Calculations on an atomically thin sheet of Sb2Te3 (biaxial strain ε∥ = -2%) with PBEsol+D3(BJ) yield an electron affinity of 4.33 eV.

With LDA, we obtain for the (11-20) ordered Ga0.5Al0.5N surface (P3m1) (6.3 Å thick film) an electron affinity of 3.93 eV.

Calculations on an atomically thin sheet of WMoSeS2Te with r2SCAN (remark: doubtful) yield an electron affinity of 4.56 eV.

With HSE06@PBE, we obtain for a film, in (0001) orientation, of Ge3N4 (~8 Å thick, outermost N replaced by As) an electron affinity of 4.34 eV.

In the lab, In2O3 (Ia-3) shows an electron affinity of 4.5 eV. Calculations on the (0001) surface of corundum-type In2O3 (R-3c) (4.8 Å film) with PBEsol yield an electron affinity of 4.38 eV.

Calculations on a sheet of MoSeTe (P-3m1) (3 layers) with rev-vdW-DF2 (remark: doubtful) yield an electron affinity of 3.90 eV.

Calculations on a film, in (001) orientation, of SiO2 (film thickness ~7 Å) with HSE06@PBE yield an electron affinity of 4.03 eV.

Calculations on the (010) surface of TaNbO5 (Cm) (5.8 Å film) with r2SCAN yield an electron affinity of 3.70 eV.

With LDA, we obtain for the (11-20) ordered In0.4Ga0.6As surface (R3m) (4.1 Å thick film) an electron affinity of 3.78 eV.

With PBEsol, we obtain for an atomically thin sheet of ordered GeSe0.5S0.5 an electron affinity of 3.31 eV.

Calculations on the (110) ordered Sn0.5Ge0.5O2 surface (I4_1md) (6.9 Å thick film) with PBEsol yield an electron affinity of 6.22 eV.

With revPBE+D3(BJ), we obtain for an atomically thin sheet of BiSb3S3Te3 (remark: doubtful) an electron affinity of 3.98 eV.

With HSE06+D3(BJ), we obtain for a film, in (111) orientation, of silver oxide (Ag2O) (~11 Å thick, outermost O replaced by Se) an electron affinity of 4.10 eV.

Calculations on the (11-20) surface of Ge3Si (P3m1) (9.9 Å film, hydrogen-capped) with PW91 yield an electron affinity of 3.44 eV.

In experiments on TiO2 (rutile, P42/mnm), the electron affinity is 3.9 eV (approximate). Calculations on the (100) surface of rutile (TiO2) (4.6 Å thick film) with PBE yield an electron affinity of 4.76 eV.

In the lab, Bi2Te3 (R-3m) shows an electron affinity of 5.2 eV. With PBE+D3(BJ), we obtain for a sheet of Bi2Te3 (R-3m) (2 layers) an electron affinity of 4.41 eV.

Calculations on the (010) Cd2HgSTe2 surface (Imm2) (4.5 Å thick film) with PBEsol yield an electron affinity of 4.11 eV.

With PBE, we obtain for the (001) Ag2CO3 surface (P2_1/m) (4.9 Å thick film) an electron affinity of 4.32 eV.

Calculations on the (11-20) ordered Cd0.5Hg0.5S surface (P3m1) (8.4 Å thick film) with RPBE yield an electron affinity of 4.48 eV.

Calculations on the (11-20) surface of lithium magnesium hydride (LiMgH3) (R3c) (5.0 Å thick film) with r2SCAN yield an electron affinity of 1.96 eV.

With AM05, we obtain for the (11-20) surface of YInTeSe (R3m) (8.4 Å film) an electron affinity of 3.04 eV.

With r2SCAN+rVV10, we obtain for an atomically thin sheet of titanium sulfide (TiS2) (P-3m1) (N = 3 layers) an electron affinity of 5.90 eV.

With LDA, we obtain for a (010) film of GaAl2N3 (about 14 Å thick ({110} on the underlying cubic axes)) an electron affinity of 3.39 eV.

Calculations on a film, in (11-20) orientation, of AlBAs2 (approx. thickness: 9 Å, orientation: {110} (parent cubic basis), substitution: Sb for outermost As) with HSE06 yield an electron affinity of 4.13 eV.

With HSE03, we obtain for an atomically thin sheet of PbGeBr2I2 (P2/m) (1L) an electron affinity of 4.13 eV.

With PBE0@PBE, we obtain for a film, in (110) orientation, of ordered Mg0.5Zn0.5O (approx. thickness: 8 Å, orientation: {100} (parent cubic basis), substitution: Ge for outermost Zn) an electron affinity of 1.78 eV.

With WC, we obtain for a film, in (110) orientation, of indium arsenide (InAs) (~9 Å thick, outermost As replaced by P) an electron affinity of 4.07 eV.

Calculations on the (010) ordered GeS0.5Te0.5 surface (Cm) (6.0 Å thick film) with LDA yield an electron affinity of 4.31 eV.

With LDA, we obtain for the (110) surface of yttrium scandium indium nitride (YScInN3) (I4mm) (9.4 Å thick film) an electron affinity of 3.22 eV.

With PBE, we obtain for the (11-20) wurtzite HgSe surface (10.9 Å thick film) an electron affinity of 4.74 eV.

Experiment gives HfO2 (phase not stated) an electron affinity of 2.5 eV. With PBE0@PBE, we obtain for the (100) surface of hafnium oxide (HfO2) (P4_2/nmc) (8.9 Å thick film) an electron affinity of 1.05 eV.

With PBEsol, we obtain for the (11-20) surface of indium gallium antimonide (In2GaSb3) (P3m1) (9.0 Å thick film) an electron affinity of 3.94 eV.